Computed values

[r2SCAN+U] NaCaPuBr6 (space group P-31c): minimum plutonium–bromine bond distance d_min = 2.89 angstrom, minimum calcium–bromine bond distance d_min = 2.90 angstrom, minimum sodium–bromine bond distance d_min = 3.04 angstrom
[r²SCAN] AuBaInSr (space group #38): minimum gold–indium bond distance d_min = 2.90 angstrom, minimum strontium–gold bond distance d_min = 3.32 angstrom, minimum barium–indium bond distance d_min = 3.51 angstrom
[r2SCAN+rVV10] Br4Cs2I2Np (space group #139): minimum neptunium–bromine bond distance d_min = 2.75 angstrom, minimum neptunium–iodine bond distance d_min = 2.99 angstrom, minimum cesium–iodine bond distance d_min = 3.98 angstrom
[r2SCAN+rVV10] AsLaSe (space group #62): nearest-neighbour spacing d(As–As) = 2.58 angstrom, minimum lanthanum–selenium bond distance d_min = 3.01 angstrom
[r²SCAN] Ta2Ru5AlB2 (space group P4/mbm): minimum ruthenium–boron bond distance d_min = 2.16 angstrom, minimum ruthenium–aluminum bond distance d_min = 2.56 angstrom, minimum tantalum–boron bond distance d_min = 2.58 angstrom
[r2SCAN+U] Na2BaWF8 (space group P-1): minimum tungsten–fluorine bond distance d_min = 1.94 angstrom, minimum sodium–fluorine bond distance d_min = 2.26 angstrom, minimum barium–fluorine bond distance d_min = 2.57 angstrom
[r²SCAN] Ba2MgPt2Sn3 (space group #8): minimum magnesium–platinum bond distance d_min = 2.69 angstrom, minimum platinum–tin bond distance d_min = 2.76 angstrom, minimum barium–platinum bond distance d_min = 3.41 angstrom
[r²SCAN] ordered Rb0.5Na0.5AlSi (space group #99): minimum aluminum–silicon bond distance d_min = 2.55 angstrom, minimum sodium–silicon bond distance d_min = 3.08 angstrom, minimum rubidium–silicon bond distance d_min = 3.46 angstrom
[r2SCAN+U] Cu2IrNiO6 (space group #1): minimum copper–oxygen bond distance d_min = 1.88 angstrom, minimum iridium–oxygen bond distance d_min = 1.91 angstrom, minimum nickel–oxygen bond distance d_min = 1.98 angstrom
[r²SCAN] FeNb4C2S4 (space group P2/m): minimum niobium–carbon bond distance d_min = 2.21 angstrom, minimum iron–sulfur bond distance d_min = 2.41 angstrom
[r²SCAN] FeGa2S3Se (space group #1): minimum gallium–sulfur bond distance d_min = 2.28 angstrom, minimum iron–sulfur bond distance d_min = 2.33 angstrom, minimum gallium–selenium bond distance d_min = 2.40 angstrom
[r²SCAN] Ag3Ba3In8 (space group #12): minimum silver–indium bond distance d_min = 2.86 angstrom, minimum barium–indium bond distance d_min = 3.50 angstrom
[r²SCAN] ordered Hf0.5Ti0.5CoCuAl (space group #115): minimum cobalt–aluminum bond distance d_min = 2.56 angstrom, minimum copper–aluminum bond distance d_min = 2.56 angstrom, minimum titanium–cobalt bond distance d_min = 2.56 angstrom, minimum titanium–copper bond distance d_min = 2.56 angstrom, minimum hafnium–copper bond distance d_min = 2.65 angstrom
[r²SCAN] BiO4Ru (space group #14): minimum ruthenium–oxygen bond distance d_min = 1.88 angstrom, minimum bismuth–oxygen bond distance d_min = 2.26 angstrom
[r2SCAN+U] NiO4Te (space group #74): minimum tellurium–oxygen bond distance d_min = 1.88 angstrom, minimum nickel–oxygen bond distance d_min = 2.06 angstrom
[r²SCAN] ordered LiGa0.5Al0.5Se2 (space group #82): minimum aluminum–selenium bond distance d_min = 2.39 angstrom, minimum gallium–selenium bond distance d_min = 2.42 angstrom, minimum lithium–selenium bond distance d_min = 2.55 angstrom
[r²SCAN] Nd2Ti2O7 (space group P21): minimum titanium–oxygen bond distance d_min = 1.76 angstrom, minimum neodymium–oxygen bond distance d_min = 2.32 angstrom
[r2SCAN+rVV10] Ac2Cs2PaS6 (space group #12): minimum protactinium–sulfur bond distance d_min = 2.75 angstrom, minimum actinium–sulfur bond distance d_min = 2.98 angstrom, minimum cesium–sulfur bond distance d_min = 3.53 angstrom
[r²SCAN] Sc4Rh3Al (space group P4/mmm): minimum scandium–rhodium bond distance d_min = 2.79 angstrom, minimum scandium–aluminum bond distance d_min = 2.86 angstrom
[r²SCAN] Ti2WZn (space group #123): minimum titanium–tungsten bond distance d_min = 2.70 angstrom, minimum titanium–zinc bond distance d_min = 2.77 angstrom
[r2SCAN+rVV10] Ce2Rb2Se6Zr (space group #12): minimum zirconium–selenium bond distance d_min = 2.72 angstrom, minimum cerium–selenium bond distance d_min = 2.97 angstrom, minimum rubidium–selenium bond distance d_min = 3.41 angstrom
[r²SCAN] BiCaO6Sb (space group #163): minimum antimony–oxygen bond distance d_min = 2.00 angstrom, minimum bismuth–oxygen bond distance d_min = 2.11 angstrom, minimum calcium–oxygen bond distance d_min = 2.41 angstrom
[r²SCAN] Na2Mg3(SO4)3(OH)2·4H2O (space group Cmc21): minimum hydrogen–oxygen bond distance d_min = 0.96 angstrom, minimum sulfur–oxygen bond distance d_min = 1.46 angstrom, minimum magnesium–oxygen bond distance d_min = 2.04 angstrom, minimum sodium–oxygen bond distance d_min = 2.30 angstrom
[r²SCAN] Al7Ca3Cu2 (space group #166): minimum copper–aluminum bond distance d_min = 2.52 angstrom, nearest-neighbour spacing d(Al–Al) = 2.75 angstrom, minimum calcium–copper bond distance d_min = 3.20 angstrom, minimum calcium–aluminum bond distance d_min = 3.26 angstrom
[r²SCAN] lanthanum tetraboride (space group #127): nearest-neighbour spacing d(B–B) = 1.73 angstrom, minimum lanthanum–boron bond distance d_min = 2.81 angstrom
[r²SCAN] Bi5NaO18Ta4 (space group #8): minimum tantalum–oxygen bond distance d_min = 1.87 angstrom, minimum bismuth–oxygen bond distance d_min = 2.17 angstrom, minimum sodium–oxygen bond distance d_min = 2.44 angstrom
[r²SCAN] Ni2Pr2Sn (space group #71): nearest-neighbour spacing d(Ni–Ni) = 2.41 angstrom, minimum nickel–tin bond distance d_min = 2.74 angstrom, minimum praseodymium–nickel bond distance d_min = 3.05 angstrom
[r²SCAN] HfIn2Sc (space group #65): nearest-neighbour spacing d(Hf–Hf) = 3.12 angstrom, nearest-neighbour spacing d(In–In) = 3.12 angstrom, nearest-neighbour spacing d(Sc–Sc) = 3.12 angstrom
[r²SCAN] NbTa2Ti (space group #225): minimum tantalum–niobium bond distance d_min = 2.85 angstrom, minimum titanium–tantalum bond distance d_min = 2.85 angstrom
[r²SCAN] Zr3Ga3Al (space group C2/m): minimum gallium–aluminum bond distance d_min = 2.48 angstrom, nearest-neighbour spacing d(Ga–Ga) = 2.52 angstrom, minimum zirconium–gallium bond distance d_min = 2.80 angstrom
[r2SCAN+rVV10] C18H11BrN3O4Re (space group #2): minimum oxygen–hydrogen bond distance d_min = 0.99 angstrom, minimum carbon–hydrogen bond distance d_min = 1.08 angstrom, minimum carbon–oxygen bond distance d_min = 1.15 angstrom, minimum carbon–nitrogen bond distance d_min = 1.33 angstrom, minimum rhenium–carbon bond distance d_min = 1.89 angstrom, minimum hydrogen–bromine bond distance d_min = 2.24 angstrom
[r²SCAN] Au6CuPt (space group #123): nearest-neighbour spacing d(Au–Au) = 2.81 angstrom, minimum copper–gold bond distance d_min = 2.84 angstrom, minimum platinum–gold bond distance d_min = 2.86 angstrom